[RPA@r2SCAN] ordered VMo₀.₇₅W₀.₂₅ (Fmmm, #69): formation energy referenced to the Cmmm phases of VMo and VW = 1.056 meV atom⁻¹